1. S in place of Ni at the Σ = 5 (210) symmetric tilt grain boundary (tilt axis [001]) in fluorite NiSi2, replacing nickel 0.9 Å from the grain-boundary plane, one solute atom for every 1.30 nm²: DFT (r2SCAN) (remark: not checked against measurements; the solute relaxes over 1 Å off that site) segregation energy from a substitutional site in bulk NiSi2 (negative if bound) -1.93 eV